DFT results

CoPt2 (C2/m); DFT-PBEsol; density of states within about 0.4 eV of the Fermi energy: 1.153 states/eV per atom; spin polarization near EF: -34.19 %; largest normal-mode wavenumber at the simulation cell's Brillouin-zone center: 232.1 cm⁻¹; maximum spin magnetic moment on a single atom: 1.953 μB
Ag3CuBr4 (P-43m); DFT-HSE06; D_calc: 5.044 g cm⁻³; average nearest-neighbor distance: 2.581 angstrom; lattice parameter a: 6.151 angstrom; mean separation ⟨d⟩ between copper and its 4 closest neighbors: 2.494 angstrom; mean separation ⟨d⟩ between silver and its 4 closest neighbors: 2.724 angstrom
BiCa4Te2Cl (I4/mmm); GLLB-SC (remark: doubtful); conduction-band effective mass: 0.40 m₀
ZnAgSc2 (Cmcm); DFT-HSE06; formation energy per atom: -0.35 eV atom⁻¹